Calculated properties

MnFe2Al [Fm-3m], Au substituting for Al, 1 in 8; DFT (PBEsol) (remark: not the ground state); D(E) averaged from about 0.4 eV below to about 0.4 eV above EF 1.118 states/eV per atom; near-EF spin polarization 59.77 %; total magnetic moment per cell 15.35 μB; highest spin magnetic moment among all atomic sites 2.236 μB
VOF₂ [#14]; HSE06 hybrid DFT; calculated HOMO-LUMO gap 3.173 eV; highest spin magnetic moment among all atomic sites 0.807 μB
AuAg₆Zn₂ [#12]; PET-OMat-S (machine-learned potential); bulk modulus K 90 GPa
Sr₂MgAg(110) slab [#123], 11.1 Å film; mBEEF (remark: doubtful: it includes the strain energy of another functional's geometry); surface energy per unit area 0.43 J m⁻²
Hf₃TiSe₅Te₃ [#156], point defect Sb_{Se} (site 5 of 5), 20% Sb; HSEsol; D(E) averaged from about 0.4 eV below to about 0.4 eV above EF 0.211 states/eV per atom
TaNb₂Mo₉ [#71]; optPBE-vdW; V/N 16.4 Å3/atom
Li₃NbO₄(100) slab [#139], 10.2 Å film; r²SCAN+D3(BJ); IP 6.40 eV
Al2S2Se [C2/m], sheet, 2 layers; HSE06+D3; calculated minimum direct band gap 3.216 eV; mh* (harmonic average over directions) 0.403 m0